Calculated properties

Ge(100)-(2×1), with one H on each dimer atom, etch step (*Ge)2(*GeH)Ge• + Br2(g) → (*Ge)2(*GeH)GeBr + Br(g) (the dangling bond taking Br from Br2), 1.28 nm² cell / r2SCAN+rVV10 (remark: not checked against measurements; other bonds change too) / desorption energy of the gaseous product: 1.22 eV
OH-terminated α-quartz SiO2(0001) (geminal silanols, 9.7 OH/nm²), etch step (*O)SiF3 + ClF3(g) → *OClF2 + SiF4(g) (ClF3 breaking the last Si-O back bond; once the site has reacted with 1 HF), supercell cross-section 1.44 nm² / r2SCAN+rVV10 (remark: not checked against measurements; a better way to the gas may need less) / desorption energy of the gaseous product: 0.39 eV
hydroxylated HfO2(-111) (monoclinic) with 2.3 terminal OH, 2.3 bridging OH and 2.3 H2O per square nanometre, reaction O-H* + Ti(OiPr)4 → O-Ti(OiPr)3* + iPrOH (first ligand exchange), periodic surface cell, 1.31 nm² / RPBE//r2SCAN+rVV10 (remark: not checked against measurements; includes a rearrangement after desorption) / desorption energy of the gaseous product: -0.82 eV